First-principles data

PET-OMat-S (machine-learned potential) run on monoclinic ZrTiTa4Mo6 in C2/m, under 2.5 GPa pressure (remark: without LO-TO splitting) finished: ω_max(Γ) = 249 1/cm
MACE-MPA-0 (machine-learned potential) run on trigonal NaLiCdO2 in P3m1, under biaxial strain of +3% in the (11-20) plane finished: volume per atom = 13 A^3/atom